Simulation summary

DFT-LDA gives the (110) facet of ordered Cd0.75Hg0.25Se [Pmn21] (11.3 Å thin film) (remark: doubtful: it includes the strain energy of another functional's geometry) a surface energy of 0.34 J/m2.
r2SCAN meta-GGA gives the (100) facet of AlZn2NO2 [Cmc21] (9.5 Å thin film) a surface energy of 0.97 J/m2.
DFT (PBEsol) gives the (101) facet of Rh5FeMg4 [P4/mmm] (12.0 Å thin film) a surface energy of 2.08 J/m2.
DFT (PBEsol) gives the (110) facet of Al2RhRu [Fm-3m] (8.4 Å thin film) a surface energy of 2.52 J/m2.
r2SCAN meta-GGA gives the (110) surface of SrMg3La2 [P4/mmm] (11.3 Å film) a surface energy of 0.72 J/m2.
BEEF-vdW predicts that the (110) facet of mercury difluoride [Fm-3m] (3.9 Å thin film) (remark: doubtful: it includes the strain energy of another functional's geometry) has a surface energy of 0.36 J/m2.
DFT-LDA gives the (001) surface of KZrF5 [Immm] (4.6 Å film) (remark: doubtful: it includes the strain energy of another functional's geometry) a surface energy of 0.27 J/m2.
MACE-MPA-0 (machine-learned potential) predicts that the (110) facet of Al2Pt3La [Cmcm] (6.3 Å thin film) has a surface energy of 1.26 J/m2.
HSE06 hybrid DFT predicts that the (010) facet of distrontium silicate [Fddd] (12.7 Å thin film) has a surface energy of 1.11 J/m2.
HISS predicts that the (100) facet of InPd [C2/m] (17.7 Å thin film) (remark: doubtful: it includes the strain energy of another functional's geometry) has a surface energy of 1.43 J/m2.
r2SCAN meta-GGA predicts that the (10-10) facet of Au6SrBa2 [P6/mmm] (7.1 Å thin film) has a surface energy of 0.74 J/m2.
HSE12s gives the (001) surface of Fe3Ni8 [C2/m] (8.6 Å film) (remark: doubtful: it includes the strain energy of another functional's geometry) a surface energy of 1.39 J/m2.
PET-OMat-S (machine-learned potential) predicts that the (001) facet of In2NaI3 [Immm] (21.5 Å thin film) has a surface energy of 0.09 J/m2.
HSE06 hybrid DFT predicts that the (001) surface of CaPdCd [Pnma] (8.4 Å film) (remark: doubtful: it includes the strain energy of another functional's geometry) has a surface energy of 0.90 J/m2.
MACE-MPA-0 (machine-learned potential) gives the (001) facet of V2TaN [C2/m] (5.6 Å thin film) a surface energy of 2.71 J/m2.
LAK predicts that the (110) facet of MgHN [Ama2] (3.5 Å thin film) (remark: doubtful: it includes the strain energy of another functional's geometry) has a surface energy of 0.98 J/m2.
HSE06 hybrid DFT gives the (110) facet of AuPtTi [I4mm] (11.8 Å thin film) (remark: doubtful: it includes the strain energy of another functional's geometry) a surface energy of 1.60 J/m2.
MS-PBEl gives the (001) surface of Ni3Si4 [C2/m] (13.5 Å film) (remark: doubtful: it includes the strain energy of another functional's geometry) a surface energy of 1.72 J/m2.
r2SCAN meta-GGA gives the (11-20) facet of ordered In0.75Al0.25P [R-3m] (7.6 Å thin film) a surface energy of 0.60 J/m2.
DFT (PBEsol) predicts that the (100) surface of Co2Pt5Ni3 [C2/m] (8.1 Å film) has a surface energy of 2.59 J/m2.
r²SCAN+D3(BJ) gives the (100) facet of In5Nb2 [P4/mbm] (15.0 Å thin film) a surface energy of 1.68 J/m2.
HSE06 hybrid DFT gives the (001) facet of GaCuMg4 [C2/c] (7.2 Å thin film) (remark: doubtful: it includes the strain energy of another functional's geometry) a surface energy of 0.88 J/m2.
BEEF-vdW gives the (10-10) facet of ZrPo [P63/mmc] (6.5 Å thin film) (remark: doubtful: it includes the strain energy of another functional's geometry) a surface energy of 0.24 J/m2.
r²SCAN+SOC predicts that the (101) facet of Ru4WV5 [P4/mmm] (11.7 Å thin film) (remark: doubtful: it includes the strain energy of another functional's geometry) has a surface energy of 3.09 J/m2.